The (110) surface of ZrNiCuAl in F-43m (8.6 Å film) was studied in HSE12s, where its electronic DOS in a window of about ±0.2 eV centered on the Fermi energy equals 0.504 states/eV per atom.

Within GGA-PBEsol, a (110)-oriented cubic Rb2LaOsO6 surface in Fm-3m (12.1 Å film) is found to have an electronic DOS in a window of about ±0.2 eV centered on the Fermi energy of 0.497 states/eV per atom.

Within GGA-PBEsol, a (100)-oriented monoclinic Sc5GeS5 surface in C2/m (11.0 Å film) is found to have an electronic DOS in a window of about ±0.2 eV centered on the Fermi energy of 0.343 states/eV per atom.

Within HSEsol, a (001)-oriented tetragonal Ta5Mo2 surface in I4/mmm (11.4 Å film) is found to have an electronic DOS in a window of about ±0.2 eV centered on the Fermi energy of 0.557 states/eV per atom.